First-principles data

CaCu₂Se₃SiTe (Cm)
functional: DFT (PBEsol)
electron band mass: 0.17 m_0

As₂B₅PSb₂ (Imm2)
functional: MS-PBEl
electron band mass: 0.38 m_0

Pt4Ag2SeS5 (Cm)
functional: r2SCAN meta-GGA
remark: doubtful
electron band mass: 0.23 m_0

Cd₄HgS₄Te (Imm2)
functional: HSEsol
electron band mass: 0.11 m_0

GeS₂Se₂Sn (P2₁/m)
functional: EV93
remark: doubtful
electron band mass: 0.45 m_0

Cd₃SeTe₄Zn₂ (R3m)
functional: rev-vdW-DF2
electron band mass: 0.05 m_0

PtS₈TiZr₂ (P2/m)
functional: GFN1-xTB (tight binding)
remark: doubtful: the gap is so narrow that the bands may be inverted
electron band mass: 3.58 m_0

ClCs₃F₂ (P3̄m1)
functional: TM
electron band mass: 0.43 m_0

FInO₃Se (P2₁/m)
functional: HSE03
electron band mass: 0.57 m_0

BaTaNO2 (Imma)
functional: SCAN
electron band mass: 0.35 m_0

IS₂SbSr (P2₁/m)
functional: r2SCAN meta-GGA
electron band mass: 0.35 m_0

As₂GeTe₄ (R3̄m), atomically thin sheet, 1L
functional: TASK
electron band mass: 0.07 m_0

K₂MoO₈PbW (R3m)
functional: DFT (PBEsol)
remark: doubtful
electron band mass: 1.73 m_0

Cu₂HgSiTe₄ (Pmn2₁)
functional: r2SCAN meta-GGA
electron band mass: 0.07 m_0

ZrS2I2 (C2/m)
functional: DFT-LDA
remark: doubtful
electron band mass: 1.44 m_0

MoS₃SeW (Pm), atomically thin sheet, 1L
functional: r²SCAN+rVV10
electron band mass: 0.44 m_0